Relaxed structures from a DFT study of the Ga vacancy at the perfect screw dislocation in GaAs (F-43m)

They can include metastable forms and reference structures, such as a clean host or a free molecule. Learned potentials proposed many of the starting structures, and made any amorphous part.

The defect in the dipole's cell (As288Ga287, charge +3), relaxed in r2SCAN:
575
Lattice="21.2493 -19.6576 2.0034 20.655 19.6576 -2.0062 0 0 16.0337" pbc="T T T"
Ga 30.106 10.242 -0.967
As 13.839 9.347 -0.753
Ga 13.835 6.889 -0.682
As 27.776 9.471 -0.747
As 25.454 6.201 -0.568
Ga 16.152 10.179 -0.597
Ga 23.121 10.263 -0.567
As 16.149 12.639 -0.554
Ga 25.432 13.552 -0.588
As 18.507 6.127 -0.511
Ga 20.814 6.969 -0.493
As 20.808 9.423 -0.53
As 23.115 12.717 -0.501
Ga 18.461 13.477 -0.465
Ga 18.534 3.675 -0.369
As 18.43 15.932 -0.304
Ga 20.733 16.785 -0.278
As 38.45 -0.462 0.047
As 20.638 19.232 0.008
Ga 40.735 0.404 0.052
Ga 5.788 0.478 0.124
Ga 14.124 -2.954 0.381
As 5.69 2.918 0.391
Ga 36.009 3.625 0.439
Ga 27.979 -2.865 0.451
As 33.69 2.739 0.597
Ga 8.006 3.688 0.624
As 11.856 -3.882 0.695
As 8.01 6.157 0.734
As 30.401 -6.968 0.824
Ga 11.814 -6.295 0.775
Ga 31.288 6.965 0.905
As 10.334 9.397 0.978
As 31.293 9.415 0.985
As 9.462 -6.966 1.124
Ga 10.329 6.931 1.061
Ga 32.707 -6.178 1.172
As 32.708 -3.698 1.234
As 28.946 6.245 1.222
Ga 12.66 10.171 1.205
As 12.726 2.783 1.327
Ga 28.915 3.827 1.291
Ga 26.613 10.28 1.301
As 15.014 6.094 1.367
Ga 24.289 7.009 1.449
As 17.323 9.38 1.421
As 24.294 9.459 1.424
As 26.618 12.738 1.371
Ga 14.977 13.456 1.435
Ga 7.042 -2.772 1.533
Ga 15.027 3.635 1.514
As 21.984 6.162 1.522
Ga 17.328 6.923 1.469
Ga 19.635 10.218 1.475
As 19.625 12.673 1.531
Ga 21.936 13.514 1.528
As 4.741 -3.647 1.593
Ga 35.026 -2.924 1.586
As 26.632 2.938 1.554
As 10.712 -0.57 1.66
As 19.704 2.854 1.674
Ga 21.998 3.71 1.657
As 21.899 15.966 1.691
Ga 26.546 0.497 1.813
Ga 12.946 0.368 1.915
As 17.502 -0.451 2.02
As 34.867 -0.488 1.972
As 24.317 -0.396 1.959
Ga 2.272 0.435 2.027
Ga 19.79 0.409 1.965
Ga 37.199 0.373 2.041
As 6.958 -0.338 2.104
As 20.015 -16.805 2.306
Ga 22.321 -15.953 2.317
As 22.189 -3.691 2.281
Ga 17.569 -2.902 2.273
Ga 24.482 -2.837 2.305
As 22.289 -13.5 2.449
As 19.923 -6.987 2.441
Ga 22.231 -6.146 2.443
As 15.271 -3.752 2.403
As 37.173 2.814 2.397
Ga 4.539 3.726 2.413
Ga 17.639 -12.735 2.495
Ga 24.601 -12.669 2.521
As 17.624 -10.281 2.544
As 24.591 -10.21 2.547
Ga 19.94 -9.442 2.493
Ga 15.283 -6.204 2.539
As 29.249 -3.663 2.548
As 15.317 -13.577 2.594
As 26.9 -6.919 2.595
Ga 10.613 -2.915 2.614
Ga 26.902 -9.378 2.677
As 9.177 3.009 2.724
Ga 32.519 3.625 2.713
Ga 12.97 -9.473 2.761
As 12.972 -7.027 2.775
Ga 29.225 -6.134 2.762
As 30.001 0.547 2.775
As 32.464 6.086 2.832
Ga 30.112 10.248 3.043
Ga 9.077 0.604 3.072
As 11.523 6.106 3.131
As 33.916 -7.024 3.181
Ga 8.29 -6.1 3.193
Ga 31.515 -2.823 3.177
As 30.135 2.951 3.236
Ga 11.525 3.636 3.228
Ga 13.838 6.917 3.329
Ga 27.778 7.001 3.28
As 13.83 9.384 3.257
As 27.788 9.454 3.275
As 8.317 -3.632 3.368
As 25.463 6.196 3.448
Ga 16.151 10.188 3.407
Ga 23.116 10.256 3.444
As 16.145 12.648 3.445
Ga 25.427 13.546 3.415
As 18.499 6.116 3.497
Ga 20.806 6.963 3.515
As 20.805 9.416 3.478
As 23.112 12.709 3.505
Ga 18.459 13.484 3.542
As 36.198 -3.738 3.59
As 16.214 2.812 3.578
Ga 18.521 3.661 3.642
Ga 25.465 3.751 3.56
Ga 38.507 -2.905 3.717
Ga 3.547 -2.838 3.657
As 23.177 2.893 3.68
As 18.426 15.941 3.697
Ga 20.731 16.791 3.728
As 27.864 -0.312 3.776
As 38.393 -0.455 4.006
As 3.385 -0.399 4.004
As 20.965 -0.421 3.992
Ga 33.674 0.335 4.048
Ga 16.261 0.374 3.962
Ga 23.236 0.45 3.957
Ga 40.713 0.404 4.042
As 20.631 19.239 4.011
As 13.936 -0.484 4.066
Ga 5.654 0.435 4.083
As 23.483 -16.774 4.298
Ga 18.836 -15.992 4.336
As 18.738 -3.726 4.291
Ga 21.035 -2.87 4.259
As 31.439 -0.643 4.329
Ga 18.763 -6.181 4.44
As 25.695 -3.62 4.375
Ga 14.079 -2.927 4.388
Ga 28.009 -2.791 4.384
As 5.713 2.904 4.4
As 18.807 -13.539 4.478
As 25.765 -13.477 4.531
Ga 21.123 -12.694 4.461
As 21.111 -10.237 4.499
Ga 23.427 -9.398 4.534
As 16.454 -7.025 4.528
As 23.417 -6.934 4.472
Ga 35.988 3.63 4.454
Ga 14.148 -12.769 4.643
Ga 16.46 -9.478 4.565
Ga 25.733 -6.098 4.553
As 33.672 2.762 4.634
Ga 28.079 -12.661 4.7
As 14.144 -10.319 4.713
As 28.077 -10.204 4.703
As 11.746 -3.664 4.68
Ga 8.001 3.828 4.683
As 30.405 -6.963 4.837
Ga 11.761 -6.147 4.775
As 7.99 6.252 4.757
Ga 30.402 -9.431 4.93
Ga 31.291 6.935 4.908
As 10.338 9.414 4.985
As 31.291 9.391 4.985
As 9.453 -6.949 5.14
Ga 10.335 6.949 5.065
Ga 32.747 -6.268 5.162
As 32.784 -3.797 5.167
As 28.983 6.115 5.225
Ga 12.658 10.194 5.234
Ga 26.603 10.283 5.301
As 12.719 2.732 5.364
Ga 28.942 3.645 5.382
As 15.009 6.076 5.37
As 17.32 9.378 5.424
As 24.29 9.451 5.432
As 26.602 12.733 5.38
Ga 14.985 13.436 5.449
Ga 7.062 -2.813 5.507
Ga 15.023 3.609 5.529
As 21.979 6.161 5.528
Ga 17.322 6.918 5.476
Ga 24.285 7 5.459
Ga 19.634 10.218 5.481
As 19.63 12.675 5.533
Ga 21.942 13.52 5.533
As 4.747 -3.66 5.593
Ga 35.062 -2.959 5.635
As 26.627 2.931 5.587
Ga 9.04 0.551 5.675
As 19.705 2.853 5.677
Ga 22 3.712 5.661
As 21.911 15.975 5.691
Ga 19.778 0.405 5.938
Ga 26.77 0.514 5.872
As 17.5 -0.46 5.965
As 34.93 -0.492 5.991
As 6.832 -0.394 6.032
As 24.473 -0.38 5.962
Ga 12.849 0.326 6.13
Ga 2.278 0.438 6.06
Ga 37.271 0.378 6.067
As 20.005 -16.806 6.306
Ga 22.316 -15.961 6.318
As 22.217 -3.679 6.297
Ga 17.56 -2.907 6.265
Ga 24.516 -2.82 6.336
As 15.263 -3.762 6.382
As 37.187 2.82 6.399
Ga 4.537 3.726 6.393
As 22.29 -13.505 6.454
Ga 17.636 -12.732 6.504
Ga 24.604 -12.667 6.528
Ga 19.942 -9.437 6.504
As 19.932 -6.98 6.454
Ga 15.279 -6.215 6.532
Ga 22.243 -6.137 6.455
As 15.315 -13.574 6.613
As 17.626 -10.278 6.557
As 24.592 -10.208 6.554
As 26.894 -6.927 6.605
As 29.177 -3.644 6.59
Ga 12.964 -9.483 6.732
Ga 26.911 -9.396 6.68
As 12.961 -7.031 6.72
As 9.171 2.865 6.656
Ga 32.482 3.649 6.741
Ga 29.217 -6.146 6.78
Ga 10.61 -3.018 6.827
As 32.473 6.105 6.852
Ga 30.107 10.23 7.044
Ga 31.522 -3.341 7.128
As 10.696 -0.594 7.084
As 11.507 6.1 7.132
As 33.905 -6.991 7.235
Ga 8.268 -6.11 7.213
Ga 11.479 3.635 7.202
Ga 27.774 6.998 7.237
As 30.204 2.798 7.316
Ga 13.834 6.893 7.329
As 13.838 9.354 7.253
As 27.783 9.445 7.256
As 8.272 -3.655 7.407
As 25.463 6.183 7.449
Ga 16.154 10.176 7.415
Ga 23.119 10.264 7.449
Ga 25.43 13.556 7.427
As 18.506 6.127 7.505
Ga 20.812 6.97 7.524
As 20.807 9.424 7.486
As 16.153 12.635 7.456
As 23.113 12.719 7.515
Ga 18.465 13.475 7.547
As 36.231 -3.761 7.615
As 16.237 2.817 7.592
Ga 18.532 3.676 7.646
Ga 25.461 3.738 7.605
Ga 38.534 -2.902 7.734
Ga 3.563 -2.827 7.657
As 23.169 2.891 7.684
As 18.444 15.931 7.705
Ga 20.747 16.787 7.733
As 27.876 -0.394 7.937
Ga 23.239 0.445 7.921
As 38.424 -0.455 8.033
As 3.484 -0.385 8.013
As 20.946 -0.416 7.976
Ga 16.424 0.382 7.962
Ga 40.725 0.408 8.047
As 20.653 19.236 7.996
As 14.186 -0.507 8.052
Ga 5.79 0.479 8.134
Ga 34.214 0.547 8.107
As 23.478 -16.769 8.306
Ga 18.849 -15.987 8.345
As 18.726 -3.717 8.293
Ga 21.025 -2.864 8.258
Ga 18.756 -6.172 8.445
As 25.701 -3.654 8.4
Ga 14.122 -2.956 8.396
As 5.691 2.919 8.406
As 18.811 -13.536 8.483
As 25.768 -13.474 8.541
Ga 21.127 -12.696 8.465
As 21.112 -10.241 8.506
Ga 23.426 -9.405 8.544
As 16.444 -7.012 8.536
As 23.414 -6.946 8.483
Ga 28.008 -2.821 8.534
Ga 36.049 3.664 8.466
Ga 16.455 -9.466 8.573
Ga 25.726 -6.115 8.574
Ga 29.923 0.696 8.641
Ga 8.007 3.688 8.639
Ga 14.145 -12.737 8.651
Ga 28.076 -12.639 8.744
As 14.13 -10.28 8.721
As 28.078 -10.184 8.73
As 11.854 -3.886 8.71
As 33.69 2.846 8.66
Ga 11.813 -6.3 8.789
As 8.011 6.157 8.75
Ga 30.412 -9.427 8.944
As 30.405 -6.948 8.854
Ga 31.292 6.96 8.917
As 10.335 9.396 8.994
As 31.295 9.412 8.998
As 9.462 -6.975 9.137
Ga 10.33 6.929 9.076
Ga 32.714 -6.15 9.195
As 28.953 6.227 9.216
Ga 12.662 10.171 9.21
As 32.699 -3.599 9.299
As 12.725 2.782 9.341
Ga 28.95 3.806 9.296
Ga 26.614 10.276 9.302
As 15.013 6.095 9.379
As 17.321 9.381 9.437
As 24.294 9.458 9.436
As 26.618 12.735 9.38
Ga 14.988 13.443 9.448
Ga 7.041 -2.771 9.549
Ga 15.025 3.635 9.527
As 21.985 6.16 9.534
Ga 17.326 6.924 9.485
Ga 24.292 7.007 9.46
Ga 19.633 10.219 9.49
As 19.624 12.674 9.547
Ga 21.934 13.516 9.544
As 4.74 -3.643 9.609
Ga 35.071 -2.934 9.605
As 26.661 2.903 9.586
As 10.711 -0.571 9.676
As 19.703 2.854 9.687
Ga 21.998 3.708 9.67
As 21.9 15.968 9.709
Ga 12.945 0.366 9.93
Ga 26.621 0.441 9.884
As 17.504 -0.45 10.03
As 24.357 -0.4 9.974
Ga 2.283 0.437 10.028
Ga 19.793 0.409 9.969
As 35.001 -0.495 10.09
As 6.955 -0.337 10.118
Ga 37.325 0.395 10.097
As 20.012 -16.802 10.317
Ga 22.321 -15.952 10.33
As 22.194 -3.691 10.297
Ga 17.569 -2.901 10.285
Ga 24.488 -2.84 10.335
As 15.271 -3.751 10.417
As 37.199 2.832 10.425
Ga 4.54 3.726 10.427
As 22.289 -13.499 10.463
Ga 17.652 -12.725 10.513
Ga 24.602 -12.666 10.536
Ga 19.944 -9.438 10.509
As 19.925 -6.984 10.456
Ga 22.233 -6.144 10.46
As 15.326 -13.548 10.616
As 17.628 -10.273 10.56
As 24.595 -10.206 10.564
As 26.908 -6.911 10.621
Ga 15.283 -6.203 10.554
As 29.26 -3.638 10.641
Ga 10.612 -2.916 10.629
Ga 26.907 -9.373 10.697
As 9.176 3.007 10.741
Ga 12.971 -9.472 10.776
As 12.972 -7.027 10.79
Ga 29.236 -6.122 10.806
Ga 32.476 3.693 10.825
As 32.483 6.138 10.863
Ga 9.074 0.602 11.087
As 11.522 6.103 11.147
Ga 30.112 10.253 11.054
As 33.919 -7.021 11.199
Ga 8.289 -6.101 11.206
Ga 30.006 0.646 11.195
Ga 11.524 3.634 11.243
As 30.123 3.056 11.304
Ga 13.837 6.915 11.341
Ga 27.772 7.013 11.274
As 13.83 9.381 11.268
As 27.786 9.462 11.277
As 8.315 -3.632 11.383
Ga 31.54 -2.922 11.386
Ga 16.15 10.187 11.424
Ga 25.427 13.544 11.428
As 18.498 6.117 11.512
As 25.462 6.193 11.455
Ga 20.807 6.963 11.528
As 20.804 9.417 11.493
Ga 23.116 10.258 11.457
As 16.145 12.645 11.467
As 23.11 12.711 11.521
As 36.227 -3.756 11.603
As 16.212 2.814 11.592
Ga 25.468 3.747 11.567
Ga 18.459 13.481 11.561
Ga 38.537 -2.909 11.73
Ga 3.548 -2.836 11.674
As 23.176 2.894 11.689
Ga 18.519 3.662 11.655
As 18.43 15.936 11.721
Ga 20.734 16.79 11.749
As 27.869 -0.355 11.907
As 38.501 -0.46 12.032
As 3.381 -0.398 12.017
As 20.957 -0.422 11.996
Ga 16.262 0.375 11.974
Ga 23.226 0.449 11.952
As 20.649 19.237 12.044
As 13.937 -0.483 12.081
Ga 5.651 0.434 12.098
Ga 40.787 0.409 12.05
Ga 33.939 0.42 12.17
As 23.484 -16.773 12.31
As 18.734 -3.724 12.304
Ga 21.029 -2.87 12.27
Ga 18.86 -15.981 12.358
As 25.679 -3.647 12.401
Ga 14.079 -2.926 12.402
As 31.717 -0.575 12.39
As 5.711 2.902 12.416
As 18.816 -13.53 12.497
As 25.764 -13.478 12.547
Ga 21.131 -12.692 12.478
As 21.111 -10.237 12.516
As 16.456 -7.016 12.544
As 23.409 -6.944 12.489
Ga 18.764 -6.176 12.454
Ga 27.975 -2.796 12.479
Ga 36.029 3.665 12.49
Ga 16.467 -9.466 12.583
Ga 23.424 -9.403 12.552
Ga 25.719 -6.111 12.58
Ga 14.163 -12.74 12.67
Ga 28.077 -12.665 12.716
As 14.152 -10.296 12.732
As 28.075 -10.21 12.721
As 11.746 -3.663 12.695
As 33.713 2.822 12.684
Ga 7.999 3.825 12.699
Ga 11.761 -6.145 12.79
As 7.988 6.248 12.774
Ga 30.4 -9.443 12.949
As 30.41 -6.982 12.863
Ga 31.284 6.968 12.931
As 10.339 9.402 13.003
As 31.291 9.418 13.005
Ga 10.333 6.942 13.082
As 9.453 -6.946 13.154
Ga 32.759 -6.312 13.203
As 32.812 -3.889 13.272
As 28.955 6.209 13.255
Ga 12.664 10.17 13.255
Ga 26.603 10.284 13.314
As 12.719 2.733 13.382
Ga 28.901 3.771 13.359
As 15.008 6.078 13.387
As 17.319 9.379 13.444
As 24.289 9.455 13.444
As 26.603 12.734 13.394
Ga 7.06 -2.813 13.524
Ga 15.023 3.611 13.546
As 21.98 6.162 13.541
Ga 17.322 6.918 13.494
Ga 24.285 7.005 13.467
Ga 19.634 10.218 13.498
Ga 14.982 13.439 13.47
As 4.745 -3.661 13.61
Ga 35.081 -2.96 13.625
As 26.618 2.938 13.595
As 19.627 12.675 13.554
Ga 21.941 13.519 13.552
Ga 9.036 0.55 13.694
As 19.702 2.855 13.69
Ga 21.997 3.712 13.67
As 21.907 15.974 13.715
Ga 26.665 0.502 13.842
Ga 19.773 0.407 13.946
As 17.496 -0.458 13.978
As 35.159 -0.51 14.015
As 24.395 -0.386 13.983
As 6.826 -0.393 14.05
Ga 12.851 0.327 14.146
Ga 2.289 0.436 14.085
Ga 37.403 0.387 14.082
As 20.024 -16.804 14.326
Ga 22.327 -15.957 14.336
As 22.195 -3.684 14.311
Ga 17.559 -2.905 14.28
Ga 24.488 -2.83 14.342
As 15.263 -3.758 14.398
As 37.215 2.82 14.421
Ga 4.538 3.724 14.412
As 22.294 -13.504 14.472
Ga 17.652 -12.718 14.525
Ga 24.605 -12.669 14.546
Ga 19.945 -9.433 14.521
As 19.927 -6.979 14.47
Ga 15.281 -6.209 14.55
Ga 22.235 -6.141 14.47
As 15.333 -13.547 14.636
As 17.631 -10.267 14.575
As 24.589 -10.214 14.571
As 26.893 -6.941 14.619
As 29.211 -3.678 14.593
Ga 26.906 -9.402 14.697
As 12.963 -7.02 14.738
As 9.17 2.864 14.674
Ga 12.967 -9.469 14.752
Ga 29.21 -6.144 14.791
Ga 10.611 -3.017 14.844
Ga 32.476 3.674 14.795
As 31.694 -0.628 14.938
As 32.466 6.125 14.869
As 10.697 -0.593 15.101
Ga 8.269 -6.108 15.228
Ga 31.545 -3.068 15.155
Ga 11.479 3.634 15.22
As 11.507 6.099 15.152
As 33.917 -7.034 15.265
As 30.124 2.957 15.324
Ga 27.759 7.032 15.278
As 8.273 -3.653 15.423
As 36.22 -3.763 15.636
As 16.238 2.819 15.61
Ga 25.443 3.759 15.593
Ga 3.56 -2.83 15.678
As 23.157 2.896 15.699
Ga 38.52 -2.907 15.752
As 27.707 -0.434 15.933
Ga 33.839 0.332 15.934
Ga 23.195 0.449 15.938
Ga 29.844 0.618 15.928
As 3.481 -0.387 16.043
As 20.916 -0.418 15.997
Ga 16.427 0.383 15.981
As 14.188 -0.504 16.07
As 23.48 -16.771 16.327
As 18.719 -3.719 16.312
Ga 21.015 -2.866 16.276
Ga 18.863 -15.98 16.366
As 25.67 -3.67 16.401
As 18.819 -13.532 16.503
Ga 21.131 -12.694 16.484
As 21.111 -10.241 16.524
As 23.403 -6.953 16.498
Ga 18.754 -6.173 16.464
As 25.767 -13.478 16.56
Ga 16.456 -9.464 16.593
Ga 23.422 -9.409 16.56
As 16.443 -7.01 16.555
Ga 25.713 -6.129 16.58
Ga 14.146 -12.73 16.675
As 14.131 -10.274 16.74
As 28.074 -10.193 16.746
Ga 28.073 -12.644 16.761
Ga 30.406 -9.435 16.957
